LaV2O6(IO3) in #57, vanadium-on-lanthanum antisite by DFT-HSE06 → (0/−1) CTL above the VBM 2.63 eV, (0/−1) CTL below the CBM 1.32 eV
MgZn2N2 in #164, H_i defect by DFT-HSE06 → (+1/0) CTL above the VBM 1.45 eV, (+1/0) CTL below the CBM 0.00 eV
LiB13C2 in #74, V_Li defect by DFT-HSE06 → (0/−1) CTL above the VBM 0.16 eV, (0/−1) CTL below the CBM 3.23 eV
B-Ta2O5 in C2/c, As on O's site, site 8f at 0.11 0.45 0.97 by r2SCAN with HSE06 band edges (remark: further charges may be stable) → (+3/−1) CTL above the VBM 3.58 eV, (+3/−1) CTL below the CBM 1.11 eV
Sr2Bi2O2S3 in #12, Li_Sr defect by DFT-HSE06 → (0/−1) CTL above the VBM 0.00 eV, (0/−1) CTL below the CBM 2.08 eV
2H-MoS2, H_i defect by DFT-HSE06 (remark: The perfect crystal gains by a distortion that a defect or a carrier set off in another calculation, so it is probably unstable at 0 K, and these numbers are for the undistorted form) → (+1/0) CTL above the VBM 0.95 eV, (+1/0) CTL below the CBM 0.40 eV, (0/−1) CTL above the VBM 1.32 eV, (0/−1) CTL below the CBM 0.03 eV
Ag2HgGeTe2S2 in #5, V_Hg defect by r2SCAN+rVV10 with HSE06 band edges → (0/−2) CTL above the VBM 0.57 eV, (0/−2) CTL below the CBM 0.29 eV
inverse spinel Zn2SnO4 in #74, Sb_Sn defect by DFT-HSE06 → (+1/0) CTL above the VBM 2.79 eV, (+1/0) CTL below the CBM 0.03 eV
ordered Hf0.25Zr0.75O2 in #121, Hf_i defect by r2SCAN with HSE06 band edges (remark: further charges may be stable) → (+1/0) CTL above the VBM 4.41 eV, (+1/0) CTL below the CBM 1.41 eV
Cd2GeSiP4 in I-4, O on P's site by DFT-HSE06 (remark: further charges may be stable) → (+1/−1) CTL above the VBM 0.99 eV, (+1/−1) CTL below the CBM 1.09 eV
SrZrF6 in #67, H_i defect by DFT-HSE06 → (+1/−1) CTL above the VBM 6.28 eV, (+1/−1) CTL below the CBM 2.43 eV
fibrous red phosphorus (P), H_i defect by DFT-HSE06 → (+1/−1) CTL above the VBM 1.61 eV, (+1/−1) CTL below the CBM 0.74 eV
Sr2V2O7 in #12, v_V defect by r2SCAN with HSE06 band edges → (−3/−5) CTL above the VBM 4.41 eV, (−3/−5) CTL below the CBM 0.49 eV
YOF in #14, F_i defect by DFT-HSE06 (remark: further charges may be stable) → (0/−1) CTL above the VBM 0.76 eV, (0/−1) CTL below the CBM 5.89 eV
Ba3NF3 in #11, V_F defect, crystallographic site 2e, x/a = 0.65, y/b = 0.25, z/c = 0.61 by DFT-HSE06 (remark: further charges may be stable) → (+1/0) CTL above the VBM 1.32 eV, (+1/0) CTL below the CBM 0.96 eV
Ga4SnS7 in #7, S_Sn defect by DFT-HSE06 → (+2/+1) CTL above the VBM 0.08 eV, (+2/+1) CTL below the CBM 3.16 eV, (+1/0) CTL above the VBM 0.27 eV, (+1/0) CTL below the CBM 2.97 eV, (0/−2) CTL above the VBM 1.68 eV, (0/−2) CTL below the CBM 1.56 eV